MnFe2Al3 [Pmmm] by DFT (r2SCAN) -> mean Bader basin volume (Mn) 15.2 Å³, mean Bader basin volume (Fe) 16.2 Å³, mean Bader basin volume (Al) 10.4 Å³
LiLaPu2N4 [Cmcm] by DFT (r2SCAN) -> mean Bader basin volume (Li) 2.7 Å³, mean Bader basin volume (La) 19.7 Å³, mean Bader basin volume (Pu) 16.7 Å³, mean Bader basin volume (N) 14.5 Å³
CoRhPt6 [P4/mmm] by DFT (r2SCAN) -> mean Bader basin volume (Co) 9.8 Å³, mean Bader basin volume (Rh) 13.4 Å³, mean Bader basin volume (Pt) 15.8 Å³
Ba2CoSbO6 [C2/m] by r2SCAN+U -> mean Bader basin volume (Ba) 22.1 Å³, mean Bader basin volume (Co) 7.5 Å³, mean Bader basin volume (Sb) 8.8 Å³, mean Bader basin volume (O) 12.9 Å³
RbTl2RuF6 [Pmmn] by DFT (r2SCAN) -> mean Bader basin volume (Rb) 26.5 Å³, mean Bader basin volume (Tl) 30.7 Å³, mean Bader basin volume (Ru) 12.1 Å³, mean Bader basin volume (F) 14.9 Å³
LaCeGeI2 [P3m1] by r2SCAN+rVV10 -> mean Bader basin volume (La) 24.1 Å³, mean Bader basin volume (Ce) 23.3 Å³, mean Bader basin volume (Ge) 37.5 Å³, mean Bader basin volume (I) 49.6 Å³
Ce2RuRh3P4 [P-4m2] by DFT (r2SCAN) -> mean Bader basin volume (Ce) 18.6 Å³, mean Bader basin volume (Ru) 16.8 Å³, mean Bader basin volume (Rh) 16.4 Å³, mean Bader basin volume (P) 15.2 Å³
LaY2Bi2 [P4/mbm] by r2SCAN+rVV10 -> mean Bader basin volume (La) 31.6 Å³, mean Bader basin volume (Y) 20.0 Å³, mean Bader basin volume (Bi) 41.5 Å³
Np3S5 [Pnma] by DFT (r2SCAN) -> mean Bader basin volume (Np) 19.7 Å³, mean Bader basin volume (S) 24.1 Å³
Ce6US12 [R-3] by r2SCAN+rVV10 -> mean Bader basin volume (Ce) 20.0 Å³, mean Bader basin volume (U) 18.6 Å³, mean Bader basin volume (S) 29.9 Å³
Na2Sc2UTe6 [C2/m] by r2SCAN+rVV10 -> mean Bader basin volume (Na) 10.0 Å³, mean Bader basin volume (Sc) 11.9 Å³, mean Bader basin volume (U) 22.4 Å³, mean Bader basin volume (Te) 46.8 Å³
monoclinic TiO [C2/m] by r2SCAN+U -> mean Bader basin volume (Ti) 10.3 Å³, mean Bader basin volume (O) 12.0 Å³